Calculated properties

Compound & Symmetry & Theory & Remark & Result \\
\hline
Ag1 Cu7 & Fm3̄m & r²SCAN & - & highest phonon frequency 265 cm-1; mean phonon frequency 157 cm-1; Debye temperature of the mean phonon frequency 302 K; widest phonon gap 0 cm-1; zero point energy 29.3 meV/atom; isochoric specific heat at 298 K 0.343 J/(g K) \\
gamma-Na2BeF4 & Pnma & r²SCAN & - & highest phonon frequency 940 cm-1; highest longitudinal phonon frequency at gamma 940 cm-1; mean phonon frequency 331 cm-1; Debye temperature of the mean phonon frequency 636 K; widest phonon gap 203 cm-1; zero point energy 61.6 meV/atom \\
Ba2NCl & R-3m & r2SCAN+rVV10 & - & highest phonon frequency 421 cm-1; highest longitudinal phonon frequency at gamma 421 cm-1; mean phonon frequency 137 cm-1; Debye temperature of the mean phonon frequency 262 K; widest phonon gap 0 cm-1; zero point energy 25.4 meV/atom \\
O4 Ti1 V1 & C2/m & r2SCAN+U & - & highest phonon frequency 1032 cm-1; highest longitudinal phonon frequency at gamma 1032 cm-1; mean phonon frequency 403 cm-1; Debye temperature of the mean phonon frequency 773 K; widest phonon gap 52 cm-1; zero point energy 74.9 meV/atom \\
C1 N1 Th1 & C2/m & r²SCAN & - & highest phonon frequency 1896 cm-1; mean phonon frequency 364 cm-1; Debye temperature of the mean phonon frequency 698 K; widest phonon gap 1281 cm-1; zero point energy 67.7 meV/atom; isochoric specific heat at 298 K 0.231 J/(g K) \\
Eu1 K4 P2 S8 & Ibam & r2SCAN+rVV10 & - & highest phonon frequency 600 cm-1; highest longitudinal phonon frequency at gamma 597 cm-1; mean phonon frequency 207 cm-1; Debye temperature of the mean phonon frequency 397 K; widest phonon gap 142 cm-1; zero point energy 38.4 meV/atom \\
B1 Cu1 Se2 & C2/m & r²SCAN & - & highest phonon frequency 1031 cm-1; mean phonon frequency 261 cm-1; Debye temperature of the mean phonon frequency 500 K; widest phonon gap 383 cm-1; zero point energy 48.5 meV/atom; isochoric specific heat at 298 K 0.363 J/(g K) \\
BaAl4Sb2O12 & I4/m & r²SCAN & - & highest phonon frequency 850 cm-1; highest longitudinal phonon frequency at gamma 844 cm-1; mean phonon frequency 440 cm-1; Debye temperature of the mean phonon frequency 843 K; widest phonon gap 0 cm-1; zero point energy 81.8 meV/atom \\
Mg2GaPN4 & Pmn21 & r²SCAN & - & highest phonon frequency 1021 cm-1; highest longitudinal phonon frequency at gamma 1021 cm-1; mean phonon frequency 491 cm-1; Debye temperature of the mean phonon frequency 942 K; widest phonon gap 51 cm-1; zero point energy 91.4 meV/atom \\
sarcopside Fe₃(PO₄)₂ & - & r2SCAN+U & - & highest phonon frequency 1139 cm-1; highest longitudinal phonon frequency at gamma 1138 cm-1; mean phonon frequency 456 cm-1; Debye temperature of the mean phonon frequency 874 K; widest phonon gap 267 cm-1; zero point energy 84.8 meV/atom \\
Bi2 Ge1 Ni1 O6 & R3 & r2SCAN+U & - & highest phonon frequency 685 cm-1; mean phonon frequency 313 cm-1; Debye temperature of the mean phonon frequency 601 K; widest phonon gap 26 cm-1; zero point energy 58.3 meV/atom; isochoric specific heat at 298 K 0.311 J/(g K) \\
cryolite-type Na₃NiF₆ & - & r2SCAN+U & - & highest phonon frequency 567 cm-1; highest longitudinal phonon frequency at gamma 567 cm-1; mean phonon frequency 254 cm-1; Debye temperature of the mean phonon frequency 487 K; widest phonon gap 36 cm-1; zero point energy 47.2 meV/atom \\
Ag1 Al1 In4 Se8 & P4̄2m & r2SCAN+rVV10 & - & highest phonon frequency 371 cm-1; highest longitudinal phonon frequency at gamma 370 cm-1; mean phonon frequency 144 cm-1; Debye temperature of the mean phonon frequency 277 K; widest phonon gap 64 cm-1; zero point energy 26.9 meV/atom \\
Al1 Ba3 O4 & Pnma & r²SCAN & may be too low, without LO-TO splitting & highest phonon frequency 767 cm-1 \\
raspite-type PbWO₄ & - & r²SCAN & - & highest phonon frequency 902 cm-1; highest longitudinal phonon frequency at gamma 902 cm-1; mean phonon frequency 336 cm-1; Debye temperature of the mean phonon frequency 644 K; widest phonon gap 41 cm-1; zero point energy 62.5 meV/atom \\
Ag1 Ca1 La1 Te3 & P2₁/m & r2SCAN+rVV10 & - & highest phonon frequency 214 cm-1; highest longitudinal phonon frequency at gamma 214 cm-1; mean phonon frequency 106 cm-1; Debye temperature of the mean phonon frequency 204 K; widest phonon gap 7 cm-1; zero point energy 19.8 meV/atom \\